Computed values

| crystal | space group | theory | remark | enthalpy of mixing ΔH_mix from the Cmc21 end members Sr2Nb2O7 and Sr2Sb2O7 [meV per atom] |
|---|---|---|---|---|
| Sr4Nb3SbO14 | Cm | r²SCAN | doubtful: the cell and its end members may not have kept one structure | -5.066 |